Simulation summary

CdZn3Se2Te2 [R3m, #160], uniaxial strain ε = +0.75% along [11-20]
functional: r2SCAN+D3(BJ)
calculated Eg (direct): 0.452 eV

CdZn3STe3 [R3m, #160]
functional: PBEsol+U+SOC
calculated Eg (direct): 0.659 eV

AuSbF6 [R-3, #148]
functional: BLYP
calculated Eg (direct): 0.410 eV

chalcostibite CuSbS2
functional: r²SCAN
calculated Eg (direct): 0.987 eV
measured: smallest direct gap 1.6 eV (300 K, optical absorption)

Zn6Se5O [Pm, #6]
functional: AM05
calculated Eg (direct): 0.324 eV

1T-SnS2, uniaxial strain ε = +1.6% along [11-20]
functional: PBEsol+D3(BJ)
calculated Eg (direct): 1.659 eV
measured: unstrained SnS2 (CdI2 type (C6), P-3m1): smallest direct gap 2.88 eV (direct transition, optical absorption)

Ca3S2Se [P-3m1, #164], -3.6% biaxial strain in (10-10), no Poisson relaxation
functional: HSE
calculated Eg (direct): 3.724 eV

Sb3InSe2S2Te2 [Cm, #8], constrained to the Sb3GaSe2S2Te2 lattice
functional: HSE06+D3(BJ)
calculated Eg (direct): 0.905 eV

GaAl2As2Sb [Imm2, #44]
functional: LDA (VWN)
calculated Eg (direct): 0.921 eV

Tl2CdGeS4 [I-42m]
functional: evGW0@PBEsol
calculated Eg (direct): 1.860 eV

KMg4Sb3 [R-3m, #166]
functional: r²SCAN
calculated Eg (direct): 1.233 eV

In3PSb2 [Imm2, #44]
functional: HSE
calculated Eg (direct): 0.379 eV

AlB3P4 [R3m]
functional: HSE
calculated Eg (direct): 2.104 eV

Ba2La4SO7 [R3m, #160], +1.5% (0001) biaxial strain
functional: DD-RSH-CAM
calculated Eg (direct): 5.697 eV

Al4SbPBi2 [I-4, #82]
functional: HSE
calculated Eg (direct): 1.219 eV
directionally averaged hole effective mass (harmonic mean): 0.203 m_0

alpha-AgAlO2
functional: HSE
calculated Eg (direct): 4.207 eV